Simulation summary

r²SCAN gives a slab model of the (100) surface of Zr-Sn compound Zr2Sn (approximately 8 Å thick, with Al on the outermost Sn sites) a work function of 3.62 eV.
r²SCAN+SOC predicts that the (11-20) surface plane of TaMoSi2C4 (P3m1, #156) (7.8 Å thick) has a work function of 4.50 eV.
HSE12s gives a slab model of the (100) surface of Fe-Pt-Ni compound FePt2Ni8 (slab thickness of about 12 Å, surface indexed in the ordered cell) (remark: doubtful) a work function of 4.28 eV.
DFT-LDA gives the (100) surface of Rh3In (Pmmn) (6.8 Å film) a work function of 5.07 eV.
DFT-LDA gives the (100) surface of Ir3Co (I4/mmm) (3.7 Å film) a work function of 5.36 eV.
SCAN+rVV10 gives the (1 1 0) surface plane of Ag-Zn compound AgZn4 (I4/m, #87) (13.0 Å thick) a work function of 4.35 eV.
r²SCAN+D3(BJ) predicts that the (001) surface of TaIrSi (Pnma) (10.9 Å film) has a work function of 4.55 eV.
GGA-PBEsol gives the (1 1 0) surface plane of ordered Hf0.2Ti0.8C (I4/mmm, #139) (4.4 Å thick) a work function of 3.78 eV.
r²SCAN gives the (110) surface of MoCoGa (F-43m) (5.9 Å film) a work function of 4.44 eV.
r²SCAN gives a slab model of the (010) surface of Ir-Pt compound Ir2Pt (film thickness ~12 Å) a work function of 5.71 eV.
GGA-PBEsol predicts that the (1 0 0) surface plane of Sr-Mg-La compound SrMg6La5 (Immm, #71) (8.3 Å thick) has a work function of 3.18 eV.
HISS predicts that the (001) surface of HfCoAl2 (Cmcm) (9.9 Å film) has a work function of 3.85 eV.
r²SCAN predicts that the (11-20) surface plane of scandium gold silicide ScAuSi (P-6m2, #187) (8.4 Å thick) has a work function of 4.29 eV.
OFR2 gives a slab model of the (10-10) surface of Zr-Ni-Au-Al compound ZrNiAuAl (approximately 11 Å thick, with Pd on the outermost Au sites) a work function of 3.68 eV.
r²SCAN gives the (110) surface of Rb4Hg2O (C2/m) (12.3 Å film) a work function of 1.84 eV.
GGA-PBEsol predicts that the (1 1 0) surface plane of Pd-Au-Sn compound Pd2AuSn4 (C2/m, #12) (3.7 Å thick) has a work function of 4.41 eV.